Simulation summary

clean (0001) facet of Ru, reaction Ta(NMe2)5 → Ta(NMe2)4* + NMe2* (Ta(NMe2)5 = pentakis(dimethylamido)tantalum) at a full inhibitor layer of aniline (bound by aniline → C6H6N* + ½ H2; 1.9 per nm²), 1.57 nm² supercell by rev-vdW-DF2//r²SCAN+rVV10 (remark: not checked against measurements; a product has no bond to the surface, and might desorb) -> reaction energy (from the separated reactants to the adsorbed products) -0.33 eV
reaction MoHCp2* → MoCp2* + H* on Mo(110) by rev-vdW-DF2 (remark: this method puts whole depositions too far uphill) -> reaction energy (each species adsorbed separately) -0.12 eV